[LAK on r2SCAN geometries] amorphous ternary oxide containing indium and zinc in a mole ratio of 1 to 3, Zn atom (bonded to 5 O; 3.76 Å from the defect) at an O vacancy (charge +2; the missing O was bonded to 2 In and 2 Zn; nearest metals In at 1.6 Å, Zn at 2.8 Å, In at 2.8 Å, Zn at 3.2 Å and Zn at 3.2 Å) (remark: such values missed their lab check; a learned potential made the glass; includes a lasting rearrangement of the glass): ⁶⁷Zn C_Q = 17.8 MHz
[LAK on r2SCAN geometries] low-density amorphous InGaZnO4 (4.75 g/cm³), Zn atom (neighbours O at 1.96, 1.97, 1.99 and 2.02 Å; nearest metal In at 2.96 Å; 2.57 Å from the defect) at interstitial H (charge +1; as a hydroxyl; nearest metals Zn at 2.6 Å, Zn at 2.6 Å and In at 3.1 Å) (remark: such values missed their lab check; a learned potential made the glass; the sign means little, as η is near 1): ⁶⁷Zn C_Q = -9.4 MHz, EFG asymmetry parameter η = 1